First-principles data

gaseous ZrF3(OH) (name: trifluoro(hydroxo)zirconium) was studied in binary-encounter-Bethe (BEB) theory on G0W0 levels//ωB97X-D3(BJ) (remark: not checked against measurements), where its σ_ion (total, electron impact, 200 eV) equals 8.43 Å², its σ_ion (total, electron impact, 500 eV) equals 5.50 Å² and its σ_ion (total, electron impact, 1000 eV) equals 3.48 Å².
Within binary-encounter-Bethe (BEB) theory on G0W0 levels//ωB97X-D3(BJ), gaseous C6F14 (name: perfluorohexane) (remark: not checked against measurements) is found to have a σ_ion (total, electron impact, 200 eV) of 22.5 Å², a σ_ion (total, electron impact, 500 eV) of 15.2 Å² and a σ_ion (total, electron impact, 1000 eV) of 9.75 Å².